Simulation summary

crystal  space group  case  method  remark  work function Φ [eV]  measured
ZrSnS<sub>2</sub>Se<sub>2</sub>  Pm, No. 6  free-standing 2D crystal, 3L  SCAN  doubtful  6.29  -
TiZrNTe<sub>2</sub>  R3m, No. 160  free-standing 2D crystal, 3L  optB88-vdW  doubtful  3.92  -
ZrVP(001) surface  Pnma, No. 62  11.7 Å thick film  r2SCAN meta-GGA  -  3.84  -
NiClI  R3m  sheet, 2 layers  DFT-LDA  doubtful  4.82  -
ScS  -  (110) surface slab, film thickness ~9 Å  rVV10  -  3.37  -
CdO  -  (10-10) surface slab, approximately 12 Å thick, with Cu on the outermost Cd sites  r2SCAN meta-GGA  doubtful  5.54  -
TlIn(10-10) surface  R-3m, No. 166  6.0 Å thick film  GGA-PBE  -  3.92  -
InSbTe3  C2/m  sheet, 2 layers  PBE+D3(BJ)  -  4.87  -
Ni  -  (0001) surface slab, approximately 8 Å thick, with Cu on the outermost Ni sites  GGA-PBE  -  4.97  -
B27 TiSi(001) surface  -  10.0 Å thick film  DFT-LDA  -  4.30  -
delta-WN(11-20) surface  -  4.3 Å thick film  DFT-LDA  -  4.42  WN (phase not stated): work function = 5 eV (capacitor top electrode material)
In<sub>2</sub>GaSeS<sub>3</sub>  P3m1, No. 156  free-standing 2D crystal, layer number N = 1  PBEsol+D3(BJ)  doubtful  3.68  -
NiSbS(001) surface  P2<sub>1</sub>3, No. 198  8.8 Å thick film  GGA-PBE  -  4.46  -
YIr2Si2  I4/mmm  (100) surface, 6.0 Å film  GGA-PBE  -  4.42  -
LaPd<sub>2</sub>Sb<sub>2</sub>(100) surface  P4/nmm, No. 129  4.6 Å thick film  AM05  -  4.09  -
RuCuAl<sub>4</sub>(100) surface  I422, No. 97  5.9 Å thick film  rev-vdW-DF2  -  4.32  -
AgAl  P-6m2  (11-20) surface, 8.8 Å film  revPBE+D3(BJ)  -  3.99  -
ordered Zr<sub>0.5</sub>Ti<sub>0.5</sub>Si(010) surface  Pmc2<sub>1</sub>, No. 26  5.1 Å thick film  GGA-PBEsol  -  3.98  -
TaSe2  -  Bi substituting for Se in a sheet, 1 in 24  revPBE  doubtful  5.18  -
TiTaN2  P-3m1  (10-10) surface, 10.2 Å film  r2SCAN+SOC  -  4.13  -
Li<sub>2</sub>ScAg<sub>2</sub>(110) surface  C2/m, No. 12  3.5 Å thick film  GGA-PBEsol  -  2.82  -
Ag3O4  P21/c  (010) surface, 4.6 Å film  DFT-LDA  -  6.72  -
MgO  -  (110) surface slab, approximately 8 Å thick, with Cu on the outermost Mg sites  DFT-LDA  -  5.84  -
InTe  -  (110) film, about 13 Å thick, with Hg for the outermost In  DFT-LDA  -  4.82  -